Simulation summary

According to MACE-MPA-0 (machine-learned potential), Cu2MgI4 (copper magnesium iodide) [I-42m] has a K_0 of 16 GPa.

At the PET-OMat-S (machine-learned potential) level, RuGe2Al6 [P-62m] shows a K_0 of 82 GPa.